compound  space group  case  method  remark  result
Ba4SbTe2Cl  I4/mmm, no. 139  -  HSE06  -  calculated band gap 1.22 eV
Zr4Ag3  I4/mmm  -  EAM (force field)  -  atomic volume 20.8 Å³ per atom
MgCd2SnO4  Amm2, no. 38  neutral native Mg interstitial, 32-atom supercell, referenced to the pure elements  LDA  doubtful: it includes the strain energy of another functional's geometry  defect formation enthalpy ΔHf -0.43 eV
spinel GeCu2O4  -  -  GAM  doubtful  calculated width of the largest electronic gap close to EF 1.014 eV
KAgSe  P4/nmm, no. 129  Cd-for-Ag substitution, on 1 of 8 sublattice sites  r2SCAN+SOC  -  substitution energy 0.43 eV
Cu2InSi(001) surface  P2_1/m, no. 11  12.5 Å thick layer  MACE-MPA-0 (machine-learned potential)  -  surface energy γ 0.49 J m-2
WV2IrO8  Imm2, no. 44  In-for-vanadium substitution (site 2 of 2), on 1 of 6 sublattice sites  MVS  -  density of states within about 0.4 eV of the Fermi energy 0.272 states/eV per atom; spin polarization P close to the Fermi level 94.02 %; cell spin magnetic moment 7.012 μB; maximum spin magnetic moment on a single atom 1.625 μB
Ta2WMn(110) surface  P4/mmm, no. 123  8.8 Å thick layer  TASK  doubtful: a missing or small moment may come from starting with too little spin, or none  density of states within about 0.2 eV of the Fermi energy 0.713 states/eV per atom